Simulation summary

Task: estimate the DFT-HSE06 result for the (010) face of Sc6IrCo5 (space group #65) (t_film = 6.6 Å) (remark: doubtful).
Answer: work function φ 3.9 eV

Task: estimate the DFT-PBEsol result for the (001) surface of Cs2TlVSe4 (space group I-42m) (11.5 Å film).
Answer: theoretical electronic band gap 0.8 eV